Calculated properties

crystal  symmetry  case  theory  remark  result
cubic yttria  Ia-3  vanadium-for-yttrium substitution, Y site with 6 O ligands, mean bond length 2.28 Å, net spin moment 1 μB when the charge is +1 and 2 μB when it is 0  DFT (r2SCAN)  a real capture probably passes through an excited state; such barriers missed their lab check, and real ones can be far lower  Marcus activation energy for electron capture by the defect in charge state +1 0.45 eV
Nb4N3  I4/mmm  gold diffusion by exchange with a vacancy, replacing niobium, with a niobium-site vacancy as its partner  DFT (r2SCAN)  not checked against measurements  vacancy–solute binding energy, positive for attraction 0.94 eV
clean W(110)  -  one impact of a neutral 50 eV Ar atom, at normal incidence, lateral offsets 1.57 Å and 1.69 Å from two W atoms at the top, surface at 0 K  r²SCAN molecular dynamics  not checked against measurements; one trajectory, not a mean  substrate broken-bond count (final state) 0.00
ScAl  Pm-3m  gallium diffusion by exchange with a vacancy, initial configuration Ga on Sc site plus V(Sc), ground-state pair has Ga shifted to the Al site  RPBE on r²SCAN geometries  not checked against measurements; the whole cell distorts, so it may depend on the cell's size; an upper bound; activation energies built on it missed their lab check  migration barrier in all three dimensions 1.16 eV; highest saddle-point energy for solute jumps, relative to the most stable solute–vacancy pair 0.95 eV
H3PO4-assisted attack of water on SiF3-OTi(OH)3 (a cluster representing titanium silicate) that breaks the Si–O bond in aqueous solution  -  1 M etchant, 3 more waters treated explicitly, associative channel  LC-ωPBE-D3(BJ)/SMD//B3LYP-D4  this method missed its lab check; the change with temperature is unreliable; the metal has fewer neighbors than in many solids, so may react far more easily than its film; the metal may hold too few waters; forms with a further bridge, which can be much lower, were left out  common logarithm of the transition-state theory (TST) rate per bond per second in 1 molar etchant at 80 °C 5.1; common logarithm of the transition-state theory (TST) rate per bond per second in 1 molar etchant at 160 °C 4.8
2-atom Au cluster on β-Si3N4(10-10) with 4.5 NH2 and 4.5 NH per nm²  -  unreacted with the surface  rev-vdW-DF2  the same calculation in r2SCAN+rVV10 missed its lab check; may include a change of the surface itself  relative energy of the upright or heaped isomer with respect to the flat-lying isomer 0.70 eV
4H-silicon carbide  -  vacancy–nitrogen complex (Vac_C–N_C), h and k C sites, moment 0 μB for q = +1 and 1 μB for q = 0, metastable structure for q = 0  DFT (r2SCAN)  such energies were too low in their lab check  vertical photoluminescence energy for electron capture at charge +1 0.31 eV; vertical optical transition energy for electron ionization at q = 0 1.53 eV; classical (Franck-Condon) emission energy for radiative hole capture at charge 0 1.08 eV; optical ionization energy (vertical) for hole detrapping from charge +1 2.29 eV
isolated slab with 6 metal-atom layers built from bulk ferroelectric Pca21 ZrO2 in the (011) orientation  -  3 adsorbed H2O per face in a 38 Å² cell, negative face given 1 H⁺ taken from the positive face, polar direction c  one-shot HSE06 on r²SCAN+rVV10 orbitals and geometries  not checked against measurements; some molecules are loosely bound and turn easily; sensitive to the arrangement of H; the k-mesh can miss a band edge  electron affinity of the positive polar surface 1.08 eV; depth of the conduction band minimum below the vacuum level of the negative polar face 1.86 eV
amorphous Si2N2O  -  reaction Si-N + CH3OH → Si-OCH3 + H-N of one molecule with one Si-N bond, at one 1.72 Å bond picked for a low transition state, with the attacked Si bonded to 1 O and 3 N, and the leaving N to 3 Si at angles of 87° and 122° to the bond  r²SCAN+rVV10  this method missed its lab check on reaction energies; a learned potential made the glass; the attacked bond doesn't fully break  reaction Gibbs energy at 25 °C and 1 bar partial pressure of each gas 0.89 eV; reaction Gibbs energy at 400 °C and 1 bar partial pressure of each gas 1.66 eV; reaction Gibbs energy at 900 °C and 1 bar partial pressure of each gas 2.64 eV
Si DB backed by three Si atoms near the Si(001)/HfO2 interface  -  0.6 Å into the Si from interface 1, the upper (001) face of Si against HfO2, total charge 0, reaction: Si• + NH3 → Si-NH2 + H  RPBE  one path at one site in one model; the bonds that change differ from those named; the released atom ends up bonded, not free; not checked against measurements  saddle-point energy relative to the neutral dangling bond and NH3 at infinite separation 2.32 eV
CHCHCHCHCHC adsorbed on Al/Ru-terminated RuAl(110)  -  -  RPBE//rev-vdW-DF2  the same calculation in rev-vdW-DF2 missed its lab check  E_form using CH4 gas and H2 gas as references 7.56 eV
gaseous Ru(CO)2  -  name: dicarbonylruthenium  G0W0@ωB97X-D3(BJ)//ωB97X-D3(BJ)  not checked against measurements  negative of the energy of occupied level 7 relative to vacuum, counted from the highest, degenerate levels grouped 15.7 eV; negative of the energy of occupied level 8 relative to vacuum, counted from the highest, degenerate levels grouped 18.4 eV; negative of the energy of occupied level 9 relative to vacuum, counted from the highest, degenerate levels grouped 33.9 eV